Calculated properties

According to DFT-r2SCAN, orthorhombic CuDyEuS3 (Pnma) has a single-crystal elastic constant C44 of 47.0 GPa, a single-crystal elastic constant C55 of 23.4 GPa and a single-crystal elastic constant C66 of 39.3 GPa.

According to DFT-r2SCAN, MgFe6Ga6 (Immm) has a single-crystal elastic constant C44 of 38.2 GPa, a single-crystal elastic constant C55 of 75.8 GPa and a single-crystal elastic constant C66 of 42.2 GPa.

According to r²SCAN+rVV10, monoclinic Mo2CrSe4S2 (Pc) has a single-crystal elastic constant C11 of 45.0 GPa, a single-crystal elastic constant C12 of 15.8 GPa, a single-crystal elastic constant C13 of 19.2 GPa, a single-crystal elastic constant C22 of 177 GPa, a single-crystal elastic constant C23 of 38.3 GPa and a single-crystal elastic constant C33 of 170 GPa.

According to r²SCAN+U, monoclinic Co3LaO6 (C2/m) has a single-crystal elastic constant C46 of 25.8 GPa.

At the DFT-r2SCAN level, Y2Mg3Al2 (Cmmm) (remark: elastically unstable) shows a single-crystal elastic constant C11 of 102 GPa, a single-crystal elastic constant C12 of 29.5 GPa, a single-crystal elastic constant C13 of 43.0 GPa, a single-crystal elastic constant C22 of 104 GPa, a single-crystal elastic constant C23 of 21.7 GPa and a single-crystal elastic constant C33 of 67.3 GPa.

At the DFT-r2SCAN level, Ir6Zn5Ge (Cmmm) shows a single-crystal elastic constant C11 of 386 GPa, a single-crystal elastic constant C12 of 143 GPa, a single-crystal elastic constant C13 of 183 GPa, a single-crystal elastic constant C22 of 382 GPa, a single-crystal elastic constant C23 of 180 GPa and a single-crystal elastic constant C33 of 344 GPa.

According to DFT-r2SCAN, hexagonal Al3CuIrCoHf3 (P-6) has a single-crystal elastic constant C11 of 274 GPa, a single-crystal elastic constant C12 of 90.3 GPa, a single-crystal elastic constant C13 of 128 GPa, a single-crystal elastic constant C33 of 195 GPa and a single-crystal elastic constant C44 of 122 GPa.

At the DFT-r2SCAN level, orthorhombic CoTaB (Pmmn) shows a single-crystal elastic constant C44 of 187 GPa, a single-crystal elastic constant C55 of 226 GPa and a single-crystal elastic constant C66 of 222 GPa.

At the r²SCAN+rVV10 level, BiGaTe3 (P21/m) (remark: elastically unstable) shows a single-crystal elastic constant C44 of 5.5 GPa, a single-crystal elastic constant C55 of 3.6 GPa, a single-crystal elastic constant C66 of -2.5 GPa, a single-crystal elastic constant C15 of 0.9 GPa, a single-crystal elastic constant C25 of -0.8 GPa and a single-crystal elastic constant C35 of 0.5 GPa.

At the DFT-r2SCAN level, Cu6Au5Ga (Cmmm) shows a single-crystal elastic constant C44 of 56.5 GPa, a single-crystal elastic constant C55 of 56.1 GPa and a single-crystal elastic constant C66 of 33.2 GPa.

At the r²SCAN+rVV10 level, monoclinic VAuO4 (Cc) shows a single-crystal elastic constant C46 of 1.1 GPa.

At the DFT-r2SCAN level, triclinic Mo3KCsO10 (P-1) shows a single-crystal elastic constant C44 of 7.1 GPa, a single-crystal elastic constant C55 of 14.2 GPa, a single-crystal elastic constant C66 of 17.8 GPa, a single-crystal elastic constant C14 of -2.2 GPa, a single-crystal elastic constant C15 of -1.4 GPa and a single-crystal elastic constant C16 of 6.5 GPa.

At the DFT-r2SCAN level, triclinic NiSi3P2 (P1) shows a single-crystal elastic constant C11 of 189 GPa, a single-crystal elastic constant C12 of 70.0 GPa, a single-crystal elastic constant C13 of 83.5 GPa, a single-crystal elastic constant C22 of 254 GPa, a single-crystal elastic constant C23 of 48.9 GPa and a single-crystal elastic constant C33 of 222 GPa.

According to r²SCAN+rVV10, triclinic PtC8H12S4 (P-1) has a single-crystal elastic constant C11 of 20.5 GPa, a single-crystal elastic constant C12 of 5.4 GPa, a single-crystal elastic constant C13 of 4.9 GPa, a single-crystal elastic constant C22 of 27.2 GPa, a single-crystal elastic constant C23 of 14.2 GPa and a single-crystal elastic constant C33 of 18.4 GPa.

At the r²SCAN+rVV10 level, AlTa2Te4 (P21/c) shows a single-crystal elastic constant C46 of 2.0 GPa.

According to DFT-r2SCAN, tetragonal NiSrSiN (P4/nmm) has a single-crystal elastic constant C11 of 158 GPa, a single-crystal elastic constant C12 of 79.1 GPa, a single-crystal elastic constant C13 of 81.0 GPa, a single-crystal elastic constant C33 of 203 GPa, a single-crystal elastic constant C44 of 52.6 GPa and a single-crystal elastic constant C66 of 67.4 GPa.

At the DFT-r2SCAN level, tetragonal Rh4FeV4 (I4/mmm) shows a single-crystal elastic constant C11 of 273 GPa, a single-crystal elastic constant C12 of 207 GPa, a single-crystal elastic constant C13 of 193 GPa, a single-crystal elastic constant C33 of 281 GPa, a single-crystal elastic constant C44 of 125 GPa and a single-crystal elastic constant C66 of 45.3 GPa.

According to DFT-r2SCAN, Ca2Zn3AlGe4 (P-4m2) has a single-crystal elastic constant C11 of 89.4 GPa, a single-crystal elastic constant C12 of 71.3 GPa, a single-crystal elastic constant C13 of 35.9 GPa, a single-crystal elastic constant C33 of 146 GPa, a single-crystal elastic constant C44 of 39.6 GPa and a single-crystal elastic constant C66 of 21.4 GPa.

At the DFT-r2SCAN level, orthorhombic In2ZnRh2 (Immm) shows a single-crystal elastic constant C11 of 198 GPa, a single-crystal elastic constant C12 of 120 GPa, a single-crystal elastic constant C13 of 105 GPa, a single-crystal elastic constant C22 of 242 GPa, a single-crystal elastic constant C23 of 88.1 GPa and a single-crystal elastic constant C33 of 189 GPa.

According to DFT-r2SCAN, orthorhombic Ga5CuPtBa (Imm2) has a single-crystal elastic constant C11 of 109 GPa, a single-crystal elastic constant C12 of 63.1 GPa, a single-crystal elastic constant C13 of 38.8 GPa, a single-crystal elastic constant C22 of 143 GPa, a single-crystal elastic constant C23 of 36.9 GPa and a single-crystal elastic constant C33 of 110 GPa.

According to DFT-r2SCAN, Ni3InGa2 (P6/mmm) has a single-crystal elastic constant C11 of 253 GPa, a single-crystal elastic constant C12 of 98.4 GPa, a single-crystal elastic constant C13 of 73.2 GPa, a single-crystal elastic constant C33 of 242 GPa and a single-crystal elastic constant C44 of 61.3 GPa.

At the DFT-r2SCAN level, NbSb2 (C2/m) shows a single-crystal elastic constant C46 of 9.6 GPa.

According to r²SCAN+rVV10, triclinic C8H10CoN4O6S2 (P-1) has a single-crystal elastic constant C45 of -2.8 GPa, a single-crystal elastic constant C46 of 3.0 GPa and a single-crystal elastic constant C56 of 2.4 GPa.

According to DFT-r2SCAN, NaZnHP2O7 (P-1) has a single-crystal elastic constant C24 of 0.4 GPa, a single-crystal elastic constant C25 of -3.3 GPa, a single-crystal elastic constant C26 of 6.6 GPa, a single-crystal elastic constant C34 of 6.9 GPa, a single-crystal elastic constant C35 of -6.5 GPa and a single-crystal elastic constant C36 of 1.0 GPa.

At the DFT-r2SCAN level, monoclinic Ga2Pt2Ba (P21/c) shows a single-crystal elastic constant C46 of 0.7 GPa.

At the r²SCAN+rVV10 level, tetragonal PbTe (I4/mmm) (remark: elastically unstable) shows a single-crystal elastic constant C11 of 71.1 GPa, a single-crystal elastic constant C12 of 42.8 GPa, a single-crystal elastic constant C13 of 0.4 GPa, a single-crystal elastic constant C33 of 33.7 GPa, a single-crystal elastic constant C44 of -8.0 GPa and a single-crystal elastic constant C66 of 55.2 GPa.

According to r²SCAN+rVV10, monoclinic CsTeSe3 (P21/c) has a single-crystal elastic constant C11 of 31.3 GPa, a single-crystal elastic constant C12 of 10.8 GPa, a single-crystal elastic constant C13 of 16.4 GPa, a single-crystal elastic constant C22 of 40.4 GPa, a single-crystal elastic constant C23 of 10.9 GPa and a single-crystal elastic constant C33 of 22.5 GPa.

According to r²SCAN+rVV10, triclinic C10H7F2MnO2 (P-1) has a single-crystal elastic constant C45 of 1.0 GPa, a single-crystal elastic constant C46 of 0.0 GPa and a single-crystal elastic constant C56 of -1.6 GPa.

According to DFT-r2SCAN, rhombohedral IrSm2K2O7 (R-3c) has a single-crystal elastic constant C11 of 131 GPa, a single-crystal elastic constant C12 of 58.1 GPa, a single-crystal elastic constant C13 of 62.1 GPa, a single-crystal elastic constant C33 of 189 GPa, a single-crystal elastic constant C44 of 48.1 GPa and a single-crystal elastic constant C14 of -0.3 GPa.

At the DFT-r2SCAN level, rhombohedral Ru3NiY2 (R-3m) shows a single-crystal elastic constant C11 of 253 GPa, a single-crystal elastic constant C12 of 170 GPa, a single-crystal elastic constant C13 of 104 GPa, a single-crystal elastic constant C33 of 246 GPa, a single-crystal elastic constant C44 of 51.9 GPa and a single-crystal elastic constant C14 of 8.5 GPa.

At the DFT-r2SCAN level, Co22B6Sb (Fm-3m) shows a single-crystal elastic constant C11 of 348 GPa, a single-crystal elastic constant C12 of 174 GPa and a single-crystal elastic constant C44 of 122 GPa.

At the DFT-r2SCAN level, tetragonal FeHfBC (P4/nmm) shows a single-crystal elastic constant C11 of 370 GPa, a single-crystal elastic constant C12 of 205 GPa, a single-crystal elastic constant C13 of 110 GPa, a single-crystal elastic constant C33 of 489 GPa, a single-crystal elastic constant C44 of 113 GPa and a single-crystal elastic constant C66 of 212 GPa.